First-principles data

With PBEsol+D3(BJ)+SOC, we obtain for Be2STe (space group I-42d) (+3.6% biaxial strain in the (001) plane) a calculated VBM–CBM gap of 1.67 eV.
With HSE06, we obtain for MoW2N6 (space group C222, #21) (at p = 1.5 GPa) a calculated VBM–CBM gap of 1.39 eV.
With HSE06, we obtain for CdHg3S4 (space group P-43m, #215) (keeping the MgHg3S4 lattice) a calculated VBM–CBM gap of 0.84 eV.
With HSE06, we obtain for TiIn (space group P21/m, #11) a calculated VBM–CBM gap of 0.00 eV.
Calculations on Ruddlesden-Popper Ba2ZrO4 (space group I4/mmm) (-4.5% biaxial strain in the (001) plane) with HSE06 yield a calculated VBM–CBM gap of 4.78 eV.
With HSE06, we obtain for Ta3AuZn2 (space group P4/mmm) (on the lattice of Ta3CuZn2) a calculated VBM–CBM gap of 0.00 eV.
With rev-vdW-DF2, we obtain for ScInN2 (space group I41/amd, #141) a calculated VBM–CBM gap of 1.41 eV.
Calculations on 2H-YCuO2 (space group P63/mmc) with M08-SO yield a calculated VBM–CBM gap of 6.79 eV. Experiment gives YCuO2 (phase not stated) an optical gap of 3.5 eV.
Calculations on BaPdGe3 (space group Fmm2) with WC yield a calculated VBM–CBM gap of 0.00 eV.
Calculations on Ta5NbAs2P4 (space group P1, #1) with HSE06 yield a calculated VBM–CBM gap of 0.00 eV.
With HSE06, we obtain for HgSiF6 (space group R-3, #148) (keeping the HgGeF6 lattice) a calculated VBM–CBM gap of 5.28 eV.
Calculations on MgAl2O4 spinel (uniaxial strain ∥ [110]: +0.8%) with HSE06 yield a calculated VBM–CBM gap of 7.14 eV.